Computed values

[r2SCAN meta-GGA] Ca2CuNiN2 [Pmmm]: Im ε_inter at ħω = 3 eV = 6.1, Im ε_inter at ħω = 5 eV = 5.0
[r2SCAN meta-GGA] Mg3Ni6Si2 [Im-3m]: Im ε_inter at ħω = 3 eV = 9.2, Im ε_inter at ħω = 5 eV = 5.8
[r2SCAN meta-GGA] BaIr₂GaB [I4mm]: Im ε_inter at ħω = 3 eV = 16, Im ε_inter at ħω = 5 eV = 5.6
[r²SCAN+rVV10] Au₂SnTe [P2₁/m]: Im ε_inter at ħω = 0.5 eV = 66, Im ε_inter at ħω = 0.75 eV = 36, Im ε_inter at ħω = 1 eV = 30, Im ε_inter at ħω = 1.25 eV = 28, Im ε_inter at ħω = 1.5 eV = 24, Im ε_inter at ħω = 2 eV = 24
[r2SCAN meta-GGA] MgAg₄Zn₅ [P4/mmm]: Im ε_inter at ħω = 0.5 eV = 86, Im ε_inter at ħω = 0.75 eV = 33, Im ε_inter at ħω = 1 eV = 17, Im ε_inter at ħω = 1.25 eV = 14, Im ε_inter at ħω = 1.5 eV = 15, Im ε_inter at ħω = 2 eV = 16
[r2SCAN meta-GGA] Mn₃SnN antiperovskite: Im ε_inter at ħω = 0.5 eV = 70, Im ε_inter at ħω = 0.75 eV = 48, Im ε_inter at ħω = 1 eV = 39, Im ε_inter at ħω = 1.25 eV = 27, Im ε_inter at ħω = 1.5 eV = 23, Im ε_inter at ħω = 2 eV = 18
[r2SCAN meta-GGA] ScIr4Zn8 [I4/mmm]: Im ε_inter at ħω = 3 eV = 11, Im ε_inter at ħω = 5 eV = 6.7
[r2SCAN meta-GGA] CaCdPb [P-62m]: Im ε_inter at ħω = 3 eV = 17, Im ε_inter at ħω = 5 eV = 4.4
[r2SCAN meta-GGA] HfTi2Ni2 [P4/mbm]: Im ε_inter at ħω = 3 eV = 19, Im ε_inter at ħω = 5 eV = 8.3
[r2SCAN meta-GGA] La2Cu4Ge3Si [P-4m2]: Im ε_inter at ħω = 0.5 eV = 62, Im ε_inter at ħω = 0.75 eV = 42, Im ε_inter at ħω = 1 eV = 23, Im ε_inter at ħω = 1.25 eV = 18, Im ε_inter at ħω = 1.5 eV = 14, Im ε_inter at ħω = 2 eV = 18
[r2SCAN meta-GGA] ZrIr₄Zn₂Sn [P4/mmm]: Im ε_inter at ħω = 0.5 eV = 42, Im ε_inter at ħω = 0.75 eV = 46, Im ε_inter at ħω = 1 eV = 41, Im ε_inter at ħω = 1.25 eV = 25, Im ε_inter at ħω = 1.5 eV = 22, Im ε_inter at ħω = 2 eV = 20
[r2SCAN meta-GGA] La₂Ag₃Al [Cm]: Im ε_inter at ħω = 3 eV = 7.6, Im ε_inter at ħω = 5 eV = 5.8
[r2SCAN meta-GGA] NiRhCu₂ [C2/m]: Im ε_inter at ħω = 0.5 eV = 95, Im ε_inter at ħω = 0.75 eV = 67, Im ε_inter at ħω = 1 eV = 45, Im ε_inter at ħω = 1.25 eV = 35, Im ε_inter at ħω = 1.5 eV = 26, Im ε_inter at ħω = 2 eV = 19
[r2SCAN meta-GGA] CaIn₇ [Fm-3m]: Im ε_inter at ħω = 0.5 eV = 146, Im ε_inter at ħω = 0.75 eV = 114, Im ε_inter at ħω = 1 eV = 76, Im ε_inter at ħω = 1.25 eV = 39, Im ε_inter at ħω = 1.5 eV = 29, Im ε_inter at ħω = 2 eV = 13
[r2SCAN meta-GGA] LaPtGa₂Al₄ [P4/mmm]: Im ε_inter at ħω = 3 eV = 17, Im ε_inter at ħω = 5 eV = 8.6
[r2SCAN meta-GGA] VW₂Al [Ama2]: Im ε_inter at ħω = 3 eV = 24, Im ε_inter at ħω = 5 eV = 13